Computed values

## monoclinic ordered MoS1.5Te0.5 (C2/m), sheet, 2-layer
HSE12s results
VBM depth below vacuum: 6.4 eV

## Gd3InO6 (Cmc21)
BEEF-vdW results
largest atomic spin magnetic moment: 6.759 μB